First-principles data

Within r²SCAN on HSE06 geometries, Bi on Ge's site next to a vacancy of Ge in diamond-cubic Ge (Fd-3m) (at the measured lattice, charge 0, spin 1/2, about Cs symmetry, nucleus: Ge with 4 Ge at 2.45 to 2.46 Å, 4.18 Å from the atom with the most spin, mean of 2 alike) (remark: probably depends on the cell's size; sensitive to the k-mesh; rough, as it's sensitive to the k-mesh; the isotropic part lacks core polarization) is found to have an isotropic ⁷³Ge hyperfine coupling a of -4.46 MHz and an axial ⁷³Ge hyperfine coupling b (A∥ = a + 2b) of -1.93 MHz. Ga on Ge's site next to a vacancy of O in rutile GeO2 (P42/mnm) (charge 0, spin 1/2, about Cs symmetry, nucleus: Ge with 6 O at 1.88 to 1.90 Å, 3.41 Å from the atom with the most spin) was studied in r²SCAN on HSE06 geometries (remark: this charge is never the stable one; the isotropic part lacks core polarization), where its isotropic ⁷³Ge hyperfine coupling a equals -43.4 MHz and its axial ⁷³Ge hyperfine coupling b (A∥ = a + 2b) equals -1.18 MHz.